indium gallium oxide (amorphous, 3 In per 1 Ga), In atom (with a share of the trapped electrons; neighbours O at 2.11, 2.11, 2.26 and 2.42 Å; nearest metal Ga at 2.74 Å; 1.66 Å from the defect) at an O vacancy holding one H (charge -1; as H on metal; the missing O was bonded to 3 In and 1 Ga; nearest metals Ga at 1.3 Å, In at 1.7 Å, In at 2.6 Å, In at 2.6 Å and In at 3.7 Å) / LAK on r2SCAN geometries (remark: such values missed their lab check, which had only other elements; a learned potential made the glass; metals trap two of the electrons, and in HSE06 such forms are almost never as stable as charge +1) / quadrupole coupling constant C_Q of ¹¹⁵In: -296 MHz / asymmetry parameter η of the electric field gradient tensor: 0.61